DFT results

Q: What does EAM (force field) give for ordered Mo2.5W0.5Co (space group P-4m2)?
A: The bulk modulus K is 228 GPa.

Q: What does PBEsol give for InNi2AgSb (space group P3m1)?
A: The ab-plane ρ × λ is 11.74 10⁻¹⁶ Ω m², the out-of-plane (c-axis) ρλ product is 24.43 10⁻¹⁶ Ω m², the VRH Poisson's ratio is 0.323, the polycrystalline longitudinal elastic wave velocity vl is 4.516 km/s, the shear sound speed (polycrystalline) is 2.310 km/s and the ΘD (elastic) is 301.6 K.

Q: What does MS2 give for B4N3P (space group Cm)?
A: The calculated Eg is 1.22 eV.

Q: What does r2SCAN give for vanadium disilicide (space group Fddd) (-1% (100) biaxial strain)?
A: The longest V bond length in the first coordination shell is 2.669 Å and the out-of-plane strain normal to (100) is 0.348 %.

Task: estimate the r2SCAN result for Ca4PSbBr2 (space group P2/m) (at the lattice parameters of Ca4PAsBr2) (remark: doubtful).
Answer: average high-frequency dielectric constant 5.837 and directionally averaged long-wavelength refractive index 2.416

Q: What does PBEsol give for ZrAl3-type InPd3 (+2% [001] uniaxial strain) (remark: without LO-TO splitting)?
A: The highest-frequency Γ mode without LO–TO splitting is 205 1/cm.

Task: estimate the PBEsol result for AlMoTi2 (space group P42/mmc).
Answer: density 5.828 g/cm^3, average nearest-neighbor distance ⟨dNN⟩ 2.563 Å, a-axis lattice constant 4.989 Å, unit cell dimension c 5.007 Å and mean bond length between the Ti site and its 14 nearest neighbours 2.903 Å

Q: What does LDA give for Al4N3P (space group Pm) (+3% (001) biaxial strain)?
A: The strain energy Es is 19.64 meV atom⁻¹ and the average in-plane stress (tensile positive) is 8.389 GPa.